Simulation summary

Compound  Space group  System  Method  Density of states within about 0.2 eV of the Fermi level [states/eV per atom]
Ti$_2$RuCoSi$_2$(010) surface  Pmn2$_1$, No. 31  12.2 Å film  PBEsol  0.843
Ti$_2$VGe$_2$(101) surface  P4/mbm, No. 127  10.8 Å film  PBEsol  0.773
MgRu$_2$Ge$_2$(100) surface  I4/mmm, No. 139  8.4 Å film  PBEsol  0.585
CaAgCuSi$_2$  -  thin film exposing the (100) face, about 8 Å thick, with Pd for the outermost Ag  HSE06  0.410